Compound, Space group, Functional, ΔH_f [eV atom⁻¹]
Cd2(OH)3Cl, Pnma, r2SCAN, -1.22
ScNi5P2, "Immm, #71", r2SCAN, -0.71
LiPO2F2 (LiDFP), "C2/c, #15", r2SCAN, -2.70
NpB6 (neptunium hexaboride), "Pm-3m, #221", r2SCAN, -0.47
Pu4ZrO10, "R-3m, #166", r2SCAN+U, -3.63
C4H20MnN4O18V6, "P-1, #2", r2SCAN+U+rVV10, -1.25
LiAcVN3, "Cmcm, #63", r2SCAN, -1.22
ZrVCu, "Amm2, #38", r2SCAN, -0.06
V6RuIr5, "Cmmm, #65", r2SCAN, -0.50
Li3Sm2DySe6, "C2/m, #12", r2SCAN, -1.95
Ba2AgSn3, "Fmmm, #69", r2SCAN, -0.67
C12H20OS4, P-1, r2SCAN+rVV10, -0.10